Computed values

At the PBEsol level, Co2MoTi3Ge3 (Amm2, No. 38) shows a formation energy from the elements of -0.6 eV/atom.
At the r2SCAN level, a neutral N self-interstitial (N_{i}) in SnTi4N2O (P-6m2, No. 187) (periodic cell with 32 atoms) shows a DOS within ~0.4 eV of EF of 0.464 states/eV per atom.
According to PET-OMAD-S+D3(BJ) (machine-learned potential), Mg2Hg3S4Se (I-4m2) has a V/N of 24 Å³/atom.
At the r2SCAN level, Hf replacing Nb (Hf_{Nb}) in NbScMg2O6 (R3, No. 146) (1 out of 4) shows a M_tot per cell of 1 μB and a largest single-site spin moment (m_max) of 0.174 μB.
According to HSE06, Na substituting for Ba (5-fold site) in Ba2OFAt (C2/m) (1 in 12) (remark: doubtful: it includes the strain energy of another functional's geometry) has a ΔE_sub of 4.3 eV.
According to r2SCAN, ScHf2Co4Si4 (C2/m) has a lattice parameter a of 7.457 angstrom, a unit-cell edge length b of 12.52 angstrom and a c lattice constant of 3.751 angstrom.
At the SCAN+rVV10 level, the (110) facet of half-Heusler CdNaAs (4.6 Å thick) (remark: doubtful: it includes the strain energy of another functional's geometry) shows a surface energy σ of 0.4 J m⁻².
At the SevenNet-l3i5 (machine-learned potential) level, a neutral Ti vacancy in Ba3Ti2SnO9 (P-3m1) (30-atom cell, from the pure elements) shows an energy of formation of 13.8 eV.
At the TASK level, the (001) surface of Sc2TiNbGe2 (P-4m2) (7.3 Å film) shows a work function of 1.9 eV.
At the PBEsol+DMFT level, AgSnCrSe3 (Cmcm) shows a maximum long-time d-shell magnetic moment in the paramagnetic phase of 3.241 μB and an instantaneous d-shell moment (maximum over sites) of 3.462 μB.
According to r2SCAN, the (100) facet of Mn2BaGe2 (I4/mmm, No. 139) (4.0 Å thick) has a DOS within ~0.2 eV of EF of 0.593 states/eV per atom, a spin polarization P close to the Fermi level of -36.24 % and a largest single-site spin moment (m_max) of 3.751 μB.
According to HSE06, the (100) facet of Ga2Ti2Hf (P4/mbm, No. 127) (14.4 Å thick) has a work function of 4.1 eV.